DFT results

Q: What does GGA-PBEsol give for Cs<sub>3</sub>H<sub>2</sub>F [#63]?
A: The heat of formation is -1.02 eV/atom.